Simulation summary

In2Ge5 (space group R-3m) was studied in WC (remark: doubtful: it includes the strain energy of another functional's geometry), where its E_form equals 0.2 eV atom⁻¹.
La3Y3P2As4 (space group C2) was studied in v2-sregTM, where its calculated energy gap equals 0.0 eV.
Within DFT-PBEsol, Y3NiCd2 (space group P-3m1) is found to have an E_form of -0.3 eV atom⁻¹.
SnV4CGe4 (space group I-4m2) (on the lattice of SnSi4CGe4) was studied in DFT-PBEsol, where its total magnetic moment per atom equals 0.3 μB per atom.
Fe4Cu3Pt2 (space group Imm2) was studied in MACE-MPA-0 (machine-learned potential), where its bulk modulus B_0 equals 166 GPa.
Within PET-MAD-S 1.6 (machine-learned potential), Sr2Pd4As3Pb (space group P-4m2) (remark: without LO-TO splitting) is found to have a highest phonon wavenumber at q = 0 (without LO–TO splitting) of 218 cm^-1.
SiGe7 (space group P-4m2) (+3% uniaxial strain along [001]) was studied in DFT-r2SCAN, where its mean transverse strain ε_trans equals -0.786 %.
La3Fe2N6 (space group I4/mmm) was studied in PET-OMat-S (machine-learned potential), where its bulk modulus B_0 equals 142 GPa.
Ca2MgAg4Al3 (space group P-4m2) was studied in DFT-PBEsol, where its DOS within ~0.2 eV of E_F equals 0.461 states/eV per atom.
Within DFT-HSE06, HgCd3Se2Te2 (space group P3m1) is found to have a calculated lowest direct bandgap of 0.547 eV and a direction-averaged hole mass m_h (harmonic mean) of 0.176 m_0.
Within PET-OMat-S (machine-learned potential), Mo4AlGeC2 (space group P-6m2) (+1.2% biaxial strain in the (10-10) plane) is found to have an energy relative to the unstrained structure of 3.609 meV atom⁻¹ and a mean biaxial stress (tension positive) of 3.516 GPa.
Within HSE06+D3, CF5NS2 (space group P-1) (at 1.5 GPa) is found to have a maximum first-shell bond length around fluorine of 1.584 Å and a volume change of -11.12 %.
PbMoF6 (space group P312) (+1.5% uniaxial strain along [0001]) was studied in DFT (LDA), where its calculated energy gap equals 0.0 eV.
Within GAM, C10H12Cl2AgN4O2 (space group P-1) (remark: doubtful: a missing or small moment may come from starting with too little spin, or none) is found to have a DOS within ~0.4 eV of E_F of 0.088 states/eV per atom.
Within DFT-PBEsol, CrRuP (space group Pnma) (at 2.5 GPa) is found to have an atomic volume of 13 Å³ per atom.
Within DFT-HSE06, Ti2CoPd3Ge3 (space group Amm2) (remark: doubtful) is found to have an atomic volume of 15 Å³ per atom.